## InGa2AlO6 (space group R3)
r2SCAN results
formation energy per atom: -2.28 eV per atom

## Hf4FeSi (space group P4/mcc)
r2SCAN results
magnetic moment: 0.14 μB per atom

## AgSi3As5 (space group P21/c)
r2SCAN+rVV10 results
formation energy per atom: -0.04 eV per atom

## Ag3GaSnO5 (space group P-1)
r2SCAN+rVV10 results
density: 7.41 g/cm³
decomposition energy ΔE_d (compound minus competing phases): 31 meV per atom
atomisation energy per atom: 4.21 eV per atom

## Li3Ag2Al5S10 (space group Pc)
r2SCANh results
formation energy per atom: -1.28 eV per atom

## Ba4ZnScOsMoO12 (space group Pmmn)
r2SCAN+U+rVV10 results
shear modulus G: 83 GPa
Young's modulus: 211 GPa

## HfNbMn4 (space group R3m)
r2SCAN results
magnetic moment: 0.77 μB per atom

## HfNiH3 (space group Cmcm)
r2SCAN results
density: 10.45 g/cm³
decomposition energy ΔE_d (compound minus competing phases): -86 meV per atom
atomisation energy per atom: 4.04 eV per atom
density of states at the Fermi level: 0.22 per eV per atom

## Ba2NiAlN3 (space group Pbca)
r2SCAN results
formation energy per atom: -0.88 eV per atom

## pyrochlore Cd2Sb2O7
G₀W₀@r2SCAN results
calculated E_g,dir − E_g (G0W0, no excitonic effects): 0.14 eV

## Li3S2 (space group R-3)
HSE06 results
calculated smallest direct band-gap energy E_g,dir: 3.07 eV

## Ga2TeF4 (space group Pc)
r2SCAN+rVV10 results
density: 4.97 g/cm³
decomposition energy ΔE_d (compound minus competing phases): 44 meV per atom
atomisation energy per atom: 4.02 eV per atom

## Pb2S (space group C2/m)
r2SCAN+rVV10 results
formation energy per atom: -0.41 eV per atom

## HgSiSF6 (space group P-1), no spin
r2SCAN results
density: 5.04 g/cm³
atomisation energy per atom: 3.84 eV per atom

## Cu3P (space group I-4)
r2SCAN+rVV10 results
density: 7.46 g/cm³
atomisation energy per atom: 4.03 eV per atom
density of states at the Fermi level: 0.27 per eV per atom
measured: Cu3P (P63cm): density 7.147 g/cm³

## CoCrZrO5 (space group P4/nmm)
r2SCAN+U results
formation energy per atom: -2.32 eV per atom